The model's only O atom bonded to three Al and one Hf in the amorphous Al2O3 in a stack of o-HfO$_2$(100)/a-Al$_2$O$_3$ heterostructure was studied in PBEsol on HSE06 geometries (remark: atoms' shifts narrowly missed their lab check; one small model of the interface), where its initial-state O 1s BE shift vs. the mean BE inside a-Al$_2$O$_3$ equals 0.42 eV.